Simulation summary

[RPBE] wurtzite GaSb, wurtzite-type initial configuration: E_form = -0.19 eV atom⁻¹; vs measured: GaSb (zincblende, F-43m): formation enthalpy = -43.9 kJ/mol, or -0.227 eV/atom (300 K)
[PBE+D3(BJ)] VW2NbS8 (Pmm2, no. 25): E_form = -1.01 eV atom⁻¹
[PBE+D2] InB5P6 (Amm2) (remark: doubtful: it includes the strain energy of another functional's geometry): E_form = 0.33 eV atom⁻¹
[rev-vdW-DF2] MoReSe4 (P-6m2, no. 187): E_form = -0.38 eV atom⁻¹
[DFT (PBE)] CdMg3S4 (P3m1): E_form = -1.22 eV atom⁻¹
[DFT (PBE)] rutile WO2: E_form = -1.85 eV atom⁻¹; vs measured: WO2 (P21/c): formation enthalpy = -570 kJ/mol, or -1.97 eV/atom (298 K)
[SevenNet-0 (machine-learned potential)] ZnRuPBi (R3m): E_form = -0.04 eV atom⁻¹
[PET-OMat-S (machine-learned potential)] ordered Sc0.625Al0.375N (Pm, no. 6): E_form = -1.63 eV atom⁻¹
[DFT (PBE)] Ca2ZrSnO6 (Amm2, no. 38) (remark: doubtful: it includes the strain energy of another functional's geometry): E_form = -2.64 eV atom⁻¹
[DFT (PBEsol)] PbSi4C4Sn (P3m1, no. 156) (remark: doubtful: it includes the strain energy of another functional's geometry): E_form = 0.29 eV atom⁻¹
[SevenNet-l3i5 (machine-learned potential)] Tl2Ge2Cl3Br3 (P-4m2, no. 115): E_form = -0.83 eV atom⁻¹
[DFT (PBEsol)] HfSnO4 (P21/m, no. 11): E_form = -2.65 eV atom⁻¹
[MACE-MPA-0 (machine-learned potential)] MnSe2 (Pa-3, no. 205): E_form = -0.36 eV atom⁻¹
[DFT (PBE)] ordered Si1.5Ge1.5N4 (R3, no. 146) (remark: doubtful: it includes the strain energy of another functional's geometry): E_form = -0.45 eV atom⁻¹
[DFT-LDA] GeBi2Ga2Se7 (P-3m1, no. 164) (remark: doubtful: it includes the strain energy of another functional's geometry): E_form = -0.30 eV atom⁻¹
[PET-OMat-S (machine-learned potential)] AlGaNAs (Pm, no. 6): E_form = -0.42 eV atom⁻¹
[PBE+U] Rb2V2O3F2 (C2/m): E_form = -2.54 eV atom⁻¹
[DFT-LDA] PbHgSe2 (P-6m2, no. 187) (remark: doubtful: it includes the strain energy of another functional's geometry): E_form = -0.09 eV atom⁻¹
[RPBE] MnSbO3 (R3m) (remark: doubtful: it includes the strain energy of another functional's geometry): E_form = -1.36 eV atom⁻¹
[DFT (PBE)] Zr2VRu3Si3 (Amm2): E_form = -0.78 eV atom⁻¹
[MS2] CO2 (P6422, no. 181) (remark: doubtful: it includes the strain energy of another functional's geometry): E_form = -0.55 eV atom⁻¹
[DFT (PBE)] ZrTa3Si4 (Pmm2, no. 25): E_form = -0.30 eV atom⁻¹
[r2SCAN meta-GGA] Nb3W3C2N4 (Cm, no. 8): E_form = -0.66 eV atom⁻¹
[MACE-MPA-0 (machine-learned potential)] ScGa2Al3N6 (P3m1, no. 156): E_form = -1.15 eV atom⁻¹
[DFT (PBEsol)] MnPdNi6 (P4/mmm, no. 123): E_form = -0.01 eV atom⁻¹
[DFT (PBEsol)] rhombohedral BiAlO3 (R3c, no. 161): E_form = -2.16 eV atom⁻¹
[DFT-LDA] AlGa2As3 (Imm2, no. 44): E_form = -0.39 eV atom⁻¹
[revTPSS] Ba2TiRuO6 (C2/m, no. 12) (remark: doubtful: it includes the strain energy of another functional's geometry): E_form = -2.30 eV atom⁻¹
[MACE-MPA-0 (machine-learned potential)] BiTaSe4 (Cmmm, no. 65): E_form = -0.38 eV atom⁻¹
[optB86b-vdW] TiRu2Cu (P4/mmm, no. 123) (remark: doubtful: it includes the strain energy of another functional's geometry): E_form = -0.13 eV atom⁻¹
[DFT (PBE)] MnP-type FeP: E_form = -0.61 eV atom⁻¹; vs measured: formation enthalpy = -0.629 eV/atom (298 K)
[PBE+D3(BJ)] SnMgO2 (P21/m, no. 11): E_form = -1.85 eV atom⁻¹